First-principles data

orthorhombic Al$_2$BiLaO$_6$ (Cmc2$_1$, no. 36) by DD-RSH-CAM with spin-orbit coupling → calculated energy by which the lowest direct gap exceeds the band gap with the DD-RSH-CAM functional 0.04 eV
triclinic Hf$_9$C$_2$N$_8$ (P-1, no. 2) by r2SCAN → shear modulus μ 171 GPa, elastic modulus (E) 416 GPa
Hf4TiN5 (I4/m), (310) surface by r2SCAN → surface energy γ 1.62 J/m^2
CaLaAlHfO6 (Pc) by r2SCAN → bulk elastic modulus 187 GPa
Al2SbAs (P63mc) by G0W0 with spin-orbit coupling → calculated VBM–CBM gap 1.20 eV
NaGdTiO4 (P-421m) by r2SCAN → crystal density 5.48 g/cc, cohesive energy E$_c$ 6.25 eV per atom
orthorhombic Sn$_2$Si$_{15}$ (P222$_1$, no. 17) by r2SCAN+rVV10 → magnetic moment per atom 0.00 Bohr magnetons per atom
PdAl2O4H (P63/mmc) by r2SCAN → bulk elastic modulus 209 GPa
orthorhombic HfNaBO$_4$ (Pnma, no. 62) by HSE06 → formation enthalpy -2.85 eV per atom
(0001) C14 Al$_2$Hf surface by PBEsol → surface energy γ 1.74 J/m^2
SnGe4Si5 (I-4), (301) surface by r2SCAN (remark: may be polar) → surface energy γ 1.29 J/m^2
SrZn12 (Fm-3c), (210) surface by r2SCAN → work function 4.01 eV
tetragonal Pb$_2$SF$_2$ (I4/mmm, no. 139) by r2SCAN+rVV10 → formation enthalpy -1.74 eV per atom
Nd3Cu3Sb4 (I-43d) by r2SCAN+rVV10 → bulk elastic modulus 82 GPa
rhombohedral AlFeLa$_2$O$_6$ (R-3, no. 148), ion: O, by: vacancy, directions: 3 by a search for hops corrected in HSE06 (with a learned potential, which alone relaxed some or all structures) (remark: here with no correction for the supercell's size) → E$_m$(V_O) for 3D percolation (HSE06) 0.54 eV
1T-tantalum disulfide by r2SCAN+rVV10 → area-normalized exfoliation energy 23.2 meV/Å², exfoliation energy without dispersion correction 4.5 meV/Å²